We ran r2SCAN molecular dynamics on the recoil ejection of In from the surface of bare bixbyite In2O3(111) (kick 25° from the outward normal at a random open azimuth to the In atom, which has 5 In-O bonds to the surface and lies 0.87 Å below the highest atom, 1.78 nm² cell at 0 K, one trajectory after a recoil of 17.47 eV) and found that its rise of the In (at 11.42 fs) is 0.55 Å, its rise of the In (at 22.16 fs) is 1.05 Å, its rise of the In (at 33.76 fs) is 1.55 Å, its rise of the In (at 46.1 fs) is 2.05 Å, its rise of the In (at 59.28 fs) is 2.54 Å and its rise of the In (at 73.63 fs) is 3.03 Å.